DFT results

| Formula | Space group | System | Functional | Remark | Result |
|---|---|---|---|---|---|
| Al3In2P2Sb3 | Imm2, no. 44 | - | r2SCAN | - | formation energy -0.35 eV per atom |
| LiAuS2 | C2/m, no. 12 | - | LDA | - | volume 18.1 Å³ per atom |
| BeCuGaSe3(0 1 0) slab | Cm, no. 8 | film thickness 7.7 Å | PBEsol+U | doubtful: it includes the strain energy of another functional's geometry | surface energy 0.43 J/m² |
| Rb2LiRhBr6(11-20) slab | P-3m1, no. 164 | film thickness 10.9 Å | r2SCAN | - | ionization energy 5.99 eV |
| perovskite YGaO3(1 0 0) slab | - | film thickness 11.1 Å | MACE-MPA-0+D3(BJ) (machine-learned potential) | - | surface energy 1.50 J/m² |
| MnAgCuAl | F-43m, no. 216 | - | AM05 | - | largest spin moment on one atom 3.653 μB |
| Rb2LiInF6 | Fm-3m, no. 225 | rubidium-site strontium, substituted fraction x = 1/8 | r2SCAN | - | substitution energy -0.06 eV |
| LaY2Ni4Zn2 | C2/m, no. 12 | - | PBEsol | - | bulk modulus 98 GPa |
| AuCu5Sn3Bi3 | P3m1, no. 156 | copper-site nickel (site 1 of 5), substituted fraction x = 1/15 | PBEsol | - | density of states within about 0.4 eV of the Fermi level 0.400 states/eV per atom |
| Au5Al(10-10) slab | P-62m, no. 189 | film thickness 8.6 Å | HSE06 | - | density of states within about 0.2 eV of the Fermi level 0.269 states/eV per atom |
| Sc4TlIn3Se8 | R-3m, no. 166 | - | LDA | doubtful: it includes the strain energy of another functional's geometry | formation energy -1.26 eV per atom |
| Sr2SiO4 | P21/m | (110) surface, 7.7 Å film | PBEsol | - | surface energy 1.07 J/m² |